Simulation summary

With PBEsol ΔSCF on r2SCAN+rVV10 geometries, we obtain for a surface Al atom (bonded to 3 O, and to C of the adsorbate; 0.4 Å above the adsorbate-free surface's top heavy atom) beside intact adsorbed ZnEt2 on clean α-Al2O3(0001) (coverage 0.73 per nm²) (remark: its lab check passed, but had no case like this; at best metastable, as a reacted form is lower) an aluminum 2p3/2 core-electron binding energy shift (ΔCEBE) from the same level in the substrate of 0.00 eV.